Formula, System, Method, Remark, ⁶⁷Zn quadrupolar coupling constant C_Q [MHz]
a-GaZnO (Ga:Zn = 1:5), "Zn atom (bonded to 4 O; 3.90 Å from the defect) at an O vacancy (charge 0; the missing O was bonded to 4 Zn; nearest metals Zn at 1.5 Å, Zn at 1.5 Å, Zn at 1.9 Å, Zn at 2.4 Å and Zn at 3.4 Å)", LAK on r²SCAN geometries, such values missed their lab check; a learned potential made the glass, -17.8